r2SCAN run on NbSeTe, 2D sheet, -1% biaxial strain in its plane finished: near-Fermi-level density of states (DOS, window half-width ≈ 0.2 eV) = 0.926 states/eV per atom, energy difference ΔE with respect to the unstrained lattice = 2.456 meV per atom, mean in-plane stress (σ_xx + σ_yy)/2 (negative in compression) = -1.068 N/m
SCAN run on Ge3Si2C in P3m1, -1% biaxial strain in the (0001) plane finished: near-Fermi-level density of states (DOS, window half-width ≈ 0.2 eV) = 0.077 states/eV per atom